Computed values

## shorted FeCAP made of (001)-oriented Pca21 ZrO<sub>2</sub> and Au(111) electrodes, 8 cation planes thick, fcc Au strained to fit the film, abrupt single-domain model, polarization counted from cubic fluorite, planes counted from the interface that the polarization points away from
r2SCAN+rVV10 results
remark: not checked against measurements; an electrode reconstructed
out-of-plane polar cation-anion offset in cation plane 2: 0.37 Å
out-of-plane polar cation-anion offset in cation plane 3: 0.29 Å
out-of-plane polar cation-anion offset in cation plane 4: 0.30 Å
out-of-plane polar cation-anion offset in cation plane 5: 0.31 Å
out-of-plane polar cation-anion offset in cation plane 6: 0.32 Å
out-of-plane polar cation-anion offset in cation plane 7: 0.35 Å

## (001)-oriented polar orthorhombic Hf<sub>0.5</sub>Zr<sub>0.5</sub>O<sub>2</sub> (space group Pca2_1) between short-circuited oxygen-terminated RuO<sub>2</sub>(100) electrodes, 8 cation planes thick, ordered alloy, rutile RuO2 strained to fit the film, abrupt single-domain model, polarization counted from cubic fluorite, with 1/2 O removed and 1/2 N added for each outermost cation at its top interface, polarized away from the top interface, planes counted from the interface that the polarization points away from
r2SCAN+rVV10 results
remark: not checked against measurements; an electrode reconstructed
out-of-plane polar cation-anion offset in cation plane 2: 0.22 Å
out-of-plane polar cation-anion offset in cation plane 3: 0.24 Å
out-of-plane polar cation-anion offset in cation plane 4: 0.24 Å
out-of-plane polar cation-anion offset in cation plane 5: 0.24 Å
out-of-plane polar cation-anion offset in cation plane 6: 0.24 Å
out-of-plane polar cation-anion offset in cation plane 7: 0.23 Å